First-principles data

1. Mn3NRh in P-4m2, #115, Ni(Rh), 1 in every 8 substituted: r2SCAN substitution energy 0.8 eV
2. Ca3GeS4 in Pmm2, #25, Te(S) (next to 2 Ca and 4 Ge), 1 in every 16 substituted: LDA (remark: doubtful: it includes the strain energy of another functional's geometry) substitution energy 1.1 eV
3. ordered Sn0.25Ge0.5625Si0.1875 in P1, #1, P(Ge) (site 7 of 9), 1 in every 18 substituted: PBEsol (remark: doubtful) substitution energy 0.1 eV
4. Ag3Y4Zn in P4/mmm, #123, Au(Zn), 1 in every 4 substituted: SCAN+rVV10 (remark: doubtful: it includes the strain energy of another functional's geometry) substitution energy -1.4 eV
5. Ge2LaO8Ta in I-4, #82, Al(Ge) (site 1 of 2), 1 in every 4 substituted: HSE06 (remark: doubtful: it includes the strain energy of another functional's geometry) substitution energy -0.8 eV
6. SnSi3C2Ge2 in P3m1, In substituting for Si (next to 3 C and 1 Ge), 1 in 12: SevenNet-0 (machine-learned potential) substitution energy -0.1 eV
7. GaNTi2 in P6_3/mmc, #194, Hg(Ga), 1 in every 8 substituted: r²SCAN+rVV10 substitution energy 0.9 eV
8. ordered GeS0.125Se0.875 in Pm, #6, I(Se) (site 3 of 5), 1 in every 14 substituted: r2SCAN (remark: doubtful: it includes the strain energy of another functional's geometry) substitution energy 1.3 eV